| Compound | System | Theory | Remark | Result |
|---|---|---|---|---|
| monoclinic P21/c ZrO2 with 6.25% cation-site Sb doping and 1.56% of O sites vacant for charge compensation | fully relaxed Zr30Sb2O63 supercell, one special quasi-random structure | GGA-PBEsol | not checked against measurements | average ion-clamped dielectric constant ε∞ 5.46 |
| perovskite phase of SrSnO3 | film orientation (110), biaxial strain -2%, space group Pnma (No. 62), pseudocubic frame with a ≤ b, single domain, temperature 0 K, constant strain | r2SCAN+rVV10 with PBEsol's Born charges and ε∞ | not checked against measurements | smallest principal component of the static permittivity tensor 13.4; middle eigenvalue of ε_static 13.4; static relative permittivity εr (maximum principal value) 15.9 |